- BiSbOS2 [#36]: GGA-PBEsol onset energy of strong light absorption (abs. coeff. 10/μm) 1.662 eV, reflectivity at 589 nm 45.63 %, refractive index at 589 nm 4.671, refractive index at 193 nm 1.244, k at 193 nm 2.001
- CuAu-ordered copper indium sulfide: HSE06 hybrid DFT onset energy of strong light absorption (abs. coeff. 10/μm) 2.516 eV, reflectivity at 589 nm 22.63 %, refractive index at 589 nm 2.786, k at 589 nm 0.264, refractive index at 193 nm 2.452, k at 193 nm 1.479 [observed: CuInS2 (chalcopyrite, I-42d): refractive index 2.6]
- KRbCa2As2 [#99]: DD-RSH-CAM onset energy of strong light absorption (abs. coeff. 10/μm) 2.950 eV, reflectivity at 589 nm 19.56 %, refractive index at 589 nm 2.586, k at 589 nm 0.000, refractive index at 193 nm 1.138, k at 193 nm 1.634
- SrBi2O6 [#162]: GGA-PBEsol onset energy of strong light absorption (abs. coeff. 10/μm) 2.537 eV, reflectivity at 589 nm 18.93 %, refractive index at 589 nm 2.527, k at 589 nm 0.168, refractive index at 193 nm 2.390, k at 193 nm 0.748
- Na2Li2SnO4 [#2]: HSE06 hybrid DFT onset energy of strong light absorption (abs. coeff. 10/μm) 5.148 eV, reflectivity at 589 nm 6.602 %, refractive index at 589 nm 1.692, k at 589 nm 0.000, refractive index at 193 nm 1.912, k at 193 nm 0.347
- Na4La2TcReN8 [#5]: GGA-PBEsol onset energy of strong light absorption (abs. coeff. 10/μm) 2.079 eV, reflectivity at 589 nm 30.28 %, refractive index at 589 nm 3.361, k at 589 nm 0.514, refractive index at 193 nm 1.948, k at 193 nm 1.716
- Rh2BiPS2 [#4]: SCAN+rVV10 onset energy of strong light absorption (abs. coeff. 10/μm) 1.443 eV, reflectivity at 589 nm 50.81 %, refractive index at 589 nm 4.892, k at 589 nm 2.251, refractive index at 193 nm 1.476, k at 193 nm 2.031
- Na2Sb2SeS3 [#6]: TASK onset energy of strong light absorption (abs. coeff. 10/μm) 2.793 eV, reflectivity at 589 nm 26.51 %, refractive index at 589 nm 3.122, k at 589 nm 0.044, refractive index at 193 nm 1.350, k at 193 nm 1.903
- Cu2HfSeS2 [#11]: r2SCAN meta-GGA onset energy of strong light absorption (abs. coeff. 10/μm) 2.078 eV, reflectivity at 589 nm 35.50 %, refractive index at 589 nm 3.875, k at 589 nm 0.517, refractive index at 193 nm 2.127, k at 193 nm 1.475
- RbICl6 [#166]: r2SCAN meta-GGA onset energy of strong light absorption (abs. coeff. 10/μm) 2.391 eV, reflectivity at 589 nm 23.41 %, refractive index at 589 nm 2.875, k at 589 nm 0.001, refractive index at 193 nm 0.761, k at 193 nm 0.004
- RaNaAgSiS4 [C2]: GGA-PBEsol onset energy of strong light absorption (abs. coeff. 10/μm) 3.110 eV, reflectivity at 589 nm 19.91 %, refractive index at 589 nm 2.611, k at 589 nm 0.001, refractive index at 193 nm 2.333, k at 193 nm 1.710
- La3AuO6 [#10]: HSE12 onset energy of strong light absorption (abs. coeff. 10/μm) 4.764 eV, reflectivity at 589 nm 12.95 %, refractive index at 589 nm 2.124, k at 589 nm 0.000, refractive index at 193 nm 2.566, k at 193 nm 0.513
- WO3 (tungsten trioxide) [#167]: GGA-PBEsol onset energy of strong light absorption (abs. coeff. 10/μm) 1.673 eV, reflectivity at 589 nm 36.94 %, refractive index at 589 nm 3.449, k at 589 nm 1.443, refractive index at 193 nm 0.854, k at 193 nm 0.948 [observed: WO3 (P21/c): refractive index 2.5 (single crystal, 298 K, mean of principal indices, modified Chaulnes method)]
- Be8Se5O3 [#8]: PBEsol+D3(BJ) onset energy of strong light absorption (abs. coeff. 10/μm) 3.821 eV, reflectivity at 589 nm 20.84 %, refractive index at 589 nm 2.680, k at 589 nm 0.013, refractive index at 193 nm 2.983, k at 193 nm 1.839
- Cu4In4Se7S [#44]: B3LYP onset energy of strong light absorption (abs. coeff. 10/μm) 2.234 eV, reflectivity at 589 nm 25.55 %, refractive index at 589 nm 2.982, k at 589 nm 0.406, refractive index at 193 nm 2.564, k at 193 nm 1.679
- PbCaZnS3 [#63]: GGA-PBEsol onset energy of strong light absorption (abs. coeff. 10/μm) 2.704 eV, reflectivity at 589 nm 28.45 %, refractive index at 589 nm 3.285, k at 589 nm 0.053, refractive index at 193 nm 1.278, k at 193 nm 1.744
- In2Ga2Te3S3 [#8]: HSE06+D3(BJ) onset energy of strong light absorption (abs. coeff. 10/μm) 2.259 eV, reflectivity at 589 nm 30.41 %, refractive index at 589 nm 3.438, k at 589 nm 0.257, refractive index at 193 nm 1.957
- K2Al2SeS3 [#1]: r2SCAN meta-GGA onset energy of strong light absorption (abs. coeff. 10/μm) 4.816 eV, reflectivity at 589 nm 11.50 %, refractive index at 589 nm 2.026, k at 589 nm 0.000, refractive index at 193 nm 2.550, k at 193 nm 1.223
- Mg4Te3SO16 [#215]: GGA-PBEsol onset energy of strong light absorption (abs. coeff. 10/μm) 3.887 eV, reflectivity at 589 nm 4.657 %, refractive index at 589 nm 1.550, k at 589 nm 0.000, refractive index at 193 nm 1.690, k at 193 nm 0.006
- ordered In0.2Ga0.8Sb [#44]: HSE06 hybrid DFT onset energy of strong light absorption (abs. coeff. 10/μm) 1.824 eV, reflectivity at 589 nm 45.14 %, refractive index at 193 nm 0.935, k at 193 nm 2.479
- Zn4STe3 [Cm]: GW (G₀W₀@PBE) onset energy of strong light absorption (abs. coeff. 10/μm) 3.284 eV, reflectivity at 589 nm 24.87 %, refractive index at 589 nm 2.983, k at 589 nm 0.129, refractive index at 193 nm 1.780, k at 193 nm 2.658
- SnSeTe [#5]: GW (G₀W₀@r2SCAN) onset energy of strong light absorption (abs. coeff. 10/μm) 1.334 eV, reflectivity at 589 nm 57.00 %, refractive index at 589 nm 4.206, k at 589 nm 3.467, refractive index at 193 nm 1.316, k at 193 nm 2.145
- La4Cu4S7O [#160]: PBEsol0 onset energy of strong light absorption (abs. coeff. 10/μm) 3.484 eV, reflectivity at 589 nm 17.59 %, refractive index at 589 nm 2.445, k at 589 nm 0.000, refractive index at 193 nm 2.268, k at 193 nm 1.323
- Hg2MgBe2Se3Te2 [Cm]: M06-2X onset energy of strong light absorption (abs. coeff. 10/μm) 4.413 eV, reflectivity at 589 nm 16.80 %, refractive index at 589 nm 2.389, k at 589 nm 0.000, refractive index at 193 nm 2.655, k at 193 nm 1.152